Calculated properties

We ran r2SCAN on tetragonal Sc-Mg-Pd-Pt compound ScMgPdPt (space group P4mm, #99) and found that its total DOS at the Fermi energy calculated with SOC is 0.43 per eV per atom. When tetragonal francium copper bromide (Fr3Cu2Br7) (space group I4/mmm, #139) is calculated with r²SCAN+rVV10, the total DOS at the Fermi energy calculated with SOC is 0.25 per eV per atom. When Rh4AuGa3 (space group P4/mmm) is calculated with r2SCAN, the total DOS at the Fermi energy calculated with SOC is 0.44 per eV per atom. When tetragonal Mg-Ti-Sn compound MgTi2Sn (space group P4/mmm, #123) is calculated with r2SCAN, the total DOS at the Fermi energy calculated with SOC is 0.61 per eV per atom.